free-standing single-layer hexagonal BN, one impact of a neutral 25 eV Cl atom, incident along the normal, on a line that passes 0.71 Å from B at the top and 0.73 Å from N at the top, slab at 0 K, depths below the host's highest atom, negative above it / r2SCAN molecular dynamics (remark: one trajectory, not a mean) / distance from the impinging particle to its closest neighbor after 52.8 fs of simulation time: 2.04 angstrom / distance from the impinging particle to its closest neighbor after 93.8 fs of simulation time: 2.24 angstrom / distance from the impinging particle to its closest neighbor after 129.8 fs of simulation time: 2.12 angstrom / distance from the impinging particle to its closest neighbor after 161 fs of simulation time: 2.73 angstrom / distance from the impinging particle to its closest neighbor after 241.3 fs of simulation time: 3.25 angstrom / distance from the impinging particle to its closest neighbor after 283.2 fs of simulation time: 3.46 angstrom
corundum (aluminum oxide), Na(Al) defect, charge -1, spin 1/2, about C1 symmetry, nucleus: Na with 6 O at 2.04 to 2.25 Å, part of the defect, 2.1 Å from the atom with the most spin / DD-PBE0 on HSE06 geometries (remark: the isotropic part lacks core polarization) / ²³Na isotropic hyperfine coupling constant: 8.17 MHz / anisotropic HFCC b for Na-23 (A_parallel = a + 2b): 7.55 MHz